Calculated properties

Q: What does r²SCAN give for nickel gallium arsenide (Ni2GaAs) (P21/c, No. 14)?
A: The bulk modulus K is 140 GPa.

Task: estimate the r²SCAN+rVV10 result for Ca2 O17 P6 (P21, No. 4).
Answer: bulk modulus K 39 GPa

Task: estimate the r²SCAN result for Cu8Ga7OsO16 (P1).
Answer: bulk modulus K 108 GPa

Task: estimate the r²SCAN+D4 result for niobium telluride (NbTe5) (Cmcm, No. 63).
Answer: bulk modulus K 21 GPa

Task: estimate the r²SCAN result for zirconium tantalum germanide (Zr2Ta3Ge4) (Pnma, No. 62).
Answer: bulk modulus K 174 GPa

Q: What does r²SCAN give for Au7 B1 Ba4 F32 (P1, No. 1)?
A: The bulk modulus K is 27 GPa.

Q: What does r²SCAN give for the Y-Pd-Ga compound Y2Pd4Ga3 (Cmce, No. 64)?
A: The bulk modulus K is 121 GPa.

Q: What does r²SCAN give for the Sr-Ga-Sn compound SrGaSn (P63/mmc, No. 194)?
A: The bulk modulus K is 43 GPa.

Q: What does r²SCAN give for TlWCl6 (Cm)?
A: The bulk modulus K is 11 GPa.

Task: estimate the r²SCAN result for uranium aluminum germanide (UAlGe2) (P4/mmm, No. 123).
Answer: bulk modulus K 92 GPa

Task: estimate the r²SCAN+rVV10 result for Ti3Zn2O (P4132).
Answer: bulk modulus K 155 GPa

Q: What does r²SCAN+rVV10 give for cesium magnesium telluride (Cs6MgTe4) (P63mc, No. 186)?
A: The bulk modulus K is 14 GPa.

Q: What does r²SCAN+rVV10 give for In3 S2 Se2 (C2/m, No. 12)?
A: The bulk modulus K is 53 GPa.

Q: What does r²SCAN+rVV10 give for the Pt-Cd compound Pt5Cd (Cmmm, No. 65)?
A: The bulk modulus K is 241 GPa.

Task: estimate the r²SCAN result for potassium molybdenum selenide (K2Mo3Se18) (P21, No. 4).
Answer: bulk modulus K 16 GPa

Q: What does r²SCAN give for K2Cr2O7 (C2/c)?
A: The bulk modulus K is 24 GPa.

Task: estimate the r²SCAN result for lutetium titanium oxide (Lu2TiO5) (Pnma, No. 62).
Answer: bulk modulus K 156 GPa

Task: estimate the r²SCAN+rVV10 result for cristobalite-like germanium diselenide (I-42d, No. 122).
Answer: bulk modulus K 23 GPa

Task: estimate the r²SCAN+D4 result for Al1 Cu1 P2 S6 (R3, No. 146).
Answer: bulk modulus K 36 GPa

Q: What does LDA give for the Ca-Ag-Al compound Ca2AgAl (Cmcm, No. 63)?
A: The bulk modulus K is 47 GPa.

Q: What does r²SCAN give for chromium iridium oxide (CrIrO4) (Cmmm, No. 65)?
A: The bulk modulus K is 257 GPa.

Task: estimate the r²SCAN+rVV10 result for ordered Mg0.75Zn0.25Se (P-43m, No. 215).
Answer: bulk modulus K 54 GPa

Q: What does r²SCAN+rVV10 give for PrCuGe2 (Cmcm)?
A: The bulk modulus K is 96 GPa.

Q: What does r²SCAN+rVV10 give for rubidium trifluoromethoxide (RbCOF3) (P21/c, No. 14)?
A: The bulk modulus K is 22 GPa.

Q: What does r²SCAN+rVV10 give for 6H-BaTcO3?
A: The bulk modulus K is 148 GPa.

Q: What does r²SCAN+rVV10 give for sodium manganese vanadium oxide (NaMnVO4) (Pnma, No. 62)?
A: The bulk modulus K is 90 GPa.

Task: estimate the r²SCAN result for ordered Hg0.5Cd0.5 (R-3m, No. 166).
Answer: bulk modulus K 39 GPa

Task: estimate the r²SCAN result for La4Cu3Sb8 (I-42m).
Answer: bulk modulus K 67 GPa

Q: What does r²SCAN give for magnesium metaborate (MgB2O4) (C2/c, No. 15)?
A: The bulk modulus K is 166 GPa.

Q: What does r²SCAN give for the Nb-Ir compound NbIr2 (I41/amd, No. 141)?
A: The bulk modulus K is 309 GPa.

Q: What does r²SCAN give for orthorhombic copper germanium selenide (Imm2, No. 44)?
A: The bulk modulus K is 68 GPa.

Task: estimate the r²SCAN+rVV10 result for D0a NbNi3.
Answer: bulk modulus K 238 GPa